First-principles data

- α-cristobalite SiO2(101) with 4.9 single silanols per nm², band of the Si-O stretch of O bonded to Hf and Si (mixed with the Hf-O stretch of O bonded to Hf and Si; one mode per cell) at the reacting site after the step O-HfI3* + H2S → O-HfI2(SH)* + HI (earlier: HfI4 binds at O-H and loses I as HI), 1.6 nm² cell: r²SCAN+rVV10 (remark: not checked against measurements; the product may have lower forms) infrared intensity I⊥ (per cell, field perpendicular to the surface plane) 360 km/mol